{"compound": "polar o-HfO2 with 3.12% of the cations replaced by Ni and 1.56% of the O sites left vacant as compensation", "system": "relaxed lattice parameters and positions (zero stress), one Hf31NiO63 SQS, no configurational averaging", "method": "r2SCAN+rVV10", "Born effective charge Z* of Ni (average) [e]": 2.14, "Born effective charge Z* of Hf (average) [e]": 5.18, "Born effective charge Z* of O (average) [e]": -2.58}